Calculated properties

With DFT (r2SCAN), we obtain for In4GaAs5 [Imm2, No. 44] an average volume per atom of 27 Å3/atom.

With r2SCAN+SOC, we obtain for HfTa3In8 [I4/mmm] an average volume per atom of 22 Å3/atom.

Calculations on Ta3Pt [Pm-3n] with DFT-LDA yield an average volume per atom of 17 Å3/atom.

With SevenNet-0 (machine-learned potential), we obtain for MgAg2SiSe4 [I-42m, No. 121] an average volume per atom of 24 Å3/atom.

With rVV10, we obtain for LiYI4 [C2/m] an average volume per atom of 37 Å3/atom.

With PET-OMat-S+D3(BJ) (machine-learned potential), we obtain for BeMgSn2P4 [I-42m] an average volume per atom of 22 Å3/atom.

Calculations on Sn2Ge3Si3 [Pm, No. 6] with r2SCAN+SOC yield an average volume per atom of 24 Å3/atom.

With DFT (r2SCAN), we obtain for VNbGe4 [C2/m, No. 12] an average volume per atom of 15 Å3/atom.

Calculations on ZrPdP [P-62m, No. 189] with r2SCAN+rVV10 yield an average volume per atom of 16 Å3/atom.

Calculations on BaSrTe2 [R-3m] (-1.5% uniaxial strain along [11-20]) with DFT (r2SCAN) yield an average volume per atom of 41 Å3/atom.

With DFT (PBEsol), we obtain for Mg6AuAg [I4/mmm, No. 139] an average volume per atom of 20 Å3/atom.

With DFT (PBEsol), we obtain for Cd6S3Se2Te [P-4m2, No. 115] an average volume per atom of 27 Å3/atom.

Calculations on HfAu5Al4 [P4/mmm, No. 123] with vdW-DF2 yield an average volume per atom of 19 Å3/atom.

With TPSS, we obtain for GaAl4As2Bi3 [I-4m2] an average volume per atom of 29 Å3/atom.

With r2SCAN+D3(BJ)-ATM, we obtain for Ba2LaSbO6 [C2/m] an average volume per atom of 16 Å3/atom.

Calculations on NiCu2In4 [R-3m, No. 166] ((0001) biaxial strain, ε = +1%) with DFT (r2SCAN) yield an average volume per atom of 19 Å3/atom.

Calculations on AlIn3O6 [R3] with SevenNet-0 (machine-learned potential) yield an average volume per atom of 12 Å3/atom.

With hybrid DFT (HSE06), we obtain for Ba3SrZn2P2Sb2 [Pm] an average volume per atom of 33 Å3/atom.

Calculations on Cd3HgS3Te [Pc] with HISS yield an average volume per atom of 27 Å3/atom.

Calculations on Sc4Au4Cu3Ag [I4mm] with HISS yield an average volume per atom of 17 Å3/atom.

Calculations on MoSiC2 [R3m] with PET-OMAD-S (machine-learned potential) yield an average volume per atom of 11 Å3/atom.

Calculations on ZrCu2Ga [Fm-3m, No. 225] (-0.75% [111] uniaxial strain) with DFT (PBEsol) yield an average volume per atom of 14 Å3/atom.

With EAM (force field), we obtain for Pt5Al3 [Cmmm, No. 65] (remark: doubtful: it relaxed to a cell whose proportions differ from the given one's by over 8%) an average volume per atom of 15 Å3/atom.

Calculations on Ge2Sn3 [R3m, No. 160] with PET-MAD-S 1.6 (machine-learned potential) yield an average volume per atom of 30 Å3/atom.